DFT results

crystal  case  functional  remark  E_ads before reaction (negative = bound) [eV]  energy of the product relative to the separated reactants [eV]
unpassivated Ge(111)-2×2 surface with germanium adatoms  reaction GeH3Cl(g) → GeH3* + Cl* (dissociative adsorption; GeH3 goes to the Ge rest atom and Cl to the Ge adatom) at an adatom and the nearest rest atom (bare Ge and bare Ge), 1.66 nm² cell  HSE06-D3(BJ)//r2SCAN+rVV10  not checked against measurements  -0.52  -1.62